Compound; Symmetry; Functional; Remark; Result
NbTa₅N₆; I4/mmm, tetragonal; GGA-PBEsol; -; formation energy -0.81 eV/atom
Zn₃BeS₄; P-43m, cubic; MACE-MPA-0+D3(BJ) (machine-learned potential); without LO-TO splitting; ω_max(Γ) 491 1/cm